DFT results

InAl3As3P (Amm2, #38) by DFT-PBEsol => average electron effective mass 0.32 m0
Ca2Sr2SiGe (P-4m2, #115) by DFT (r2SCAN) (remark: doubtful) => average electron effective mass 0.52 m0
strontium nickel oxide SrNiO3 (P6_3mc, #186) by DFT (r2SCAN) => average electron effective mass 1.56 m0
BaCa3Se4 (I4/mmm) by DFT (r2SCAN) => average electron effective mass 0.42 m0
zirconium sulfide ZrS2 (P6_3mc, #186), -1% equibiaxial strain in (0001) by HSE06+D3 (remark: doubtful: differences from other cells or methods may come from unequal k-meshes, smearings or other settings) => average electron effective mass 0.68 m0
C5FeO5 (C2/c, #15), at 6 GPa by rVV10 => average electron effective mass 5.28 m0
Be2Zn3Se3Te2 (R3m), at 1 GPa by DFT (r2SCAN) => average electron effective mass 0.17 m0
YBO2Se (Cmc2_1, #36), ε_[010] = -1.2%, uniaxial by SG4 => average electron effective mass 1.20 m0
rubidium tantalum telluride Rb3TaTe4 (I-43m, #217), +3.6% equibiaxial strain in (001) by hybrid DFT (HSE06) => average electron effective mass 0.82 m0
hexagonal MoTe2, +1.5% equibiaxial strain in (11-20), other strain components zero by rVV10 (remark: doubtful) => average electron effective mass 0.58 m0
hafnium zirconium titanium oxide Hf2ZrTiO8 (C2/m, #12) by DFT (r2SCAN) (remark: doubtful) => average electron effective mass 1.19 m0
CsKCuBrCl6 (P42/mmc) by DFT-PBEsol => average electron effective mass 0.23 m0
Hg2SO4 (P2/c, #13) by r2SCAN+D3(BJ) => average electron effective mass 0.38 m0
Ba3ZnN2O (P4/mmm, #123) by optB88-vdW => average electron effective mass 0.53 m0
Ruddlesden-Popper Ba2ZrO4 (I4/mmm), +1.5% shear strain between [001] and [100] by DFT-PBEsol (remark: doubtful) => average electron effective mass 0.52 m0
3R-Lu2CCl2, ε_[1-100] = -2%, uniaxial by DFT (r2SCAN) (remark: doubtful) => average electron effective mass 0.47 m0